Crystal	Space group	System	Method	Result
ScTaFe$_4$	#216	Ta$_\text{Sc}^{0}$ defect, periodic cell with 24 atoms	optB86b-vdW	density of states within about 0.4 eV of the Fermi energy 1.031 states/eV per atom; spin polarisation near the Fermi level -12.18 %; net μ$_{spin}$ per cell 25.36 μB; maximum spin magnetic moment on a single atom 1.842 μB
ScNi$_9$Ge$_2$	#123	-	AM05	density of states within about 0.4 eV of the Fermi energy 0.806 states/eV per atom
Ti$_2$RuZn	#123	Ni$_\text{Zn}$ defect, sublattice concentration 1/8	HSE06	density of states within about 0.4 eV of the Fermi energy 0.383 states/eV per atom
ZrPt$_2$Ag	#139	Ir$_\text{Pt}$ defect, sublattice concentration 1/16	PBEsol	density of states within about 0.4 eV of the Fermi energy 0.364 states/eV per atom
W4Mo3CrC8	Amm2	neutral Mo vacancy (site 3 of 3), 32-atom cell	PBEsol	density of states within about 0.4 eV of the Fermi energy 0.309 states/eV per atom
Ba$_2$CuO$_4$	#139	-	HSE06	density of states within about 0.4 eV of the Fermi energy 0.151 states/eV per atom
Pt$_2$PdNi$_5$	#160	Ag$_\text{Ni}$ defect (site 1 of 5), 20% Ag doping	AM05	density of states within about 0.4 eV of the Fermi energy 1.341 states/eV per atom; spin polarisation near the Fermi level -55.31 %; net μ$_{spin}$ per cell 3.312 μB; maximum spin magnetic moment on a single atom 0.765 μB
tetragonal Pt$_3$Al	#127	Zr$_\text{Al}$ defect, sublattice concentration 1/8	r²SCAN+SOC	density of states within about 0.4 eV of the Fermi energy 0.535 states/eV per atom
FeNiZn$_2$	#99	Fe$_\text{Zn}^{0}$ defect (next to 4 Ni and 8 Zn), periodic cell with 32 atoms	BEEF-vdW	density of states within about 0.4 eV of the Fermi energy 0.608 states/eV per atom; spin polarisation near the Fermi level -30.57 %; maximum spin magnetic moment on a single atom 2.404 μB
TiNb3C3	R3m	neutral Ti vacancy, 28-atom cell	PBEsol	density of states within about 0.4 eV of the Fermi energy 0.485 states/eV per atom
Hf$_4$IrPd	#124	Ni$_\text{Pd}$ defect, sublattice concentration 1/4	PBEsol	density of states within about 0.4 eV of the Fermi energy 1.111 states/eV per atom
Ti$_4$Co$_7$Ge$_6$	#229	As$_\text{Ge}$ defect, sublattice concentration 1/12	vdW-DF2	density of states within about 0.4 eV of the Fermi energy 0.848 states/eV per atom